Calculations on CsRbBi2F8 (space group P2/m) with r²SCAN yield a highest Γ-point phonon frequency of the simulation cell of 429.9 cm-1.

Calculations on Si2GeO6 (space group C2) with r²SCAN yield a highest Γ-point phonon frequency of the simulation cell of 1121 cm-1 and an alloy formation enthalpy from the P3221 parent compounds SiO₂ and GeO₂ of 9.291 meV per atom.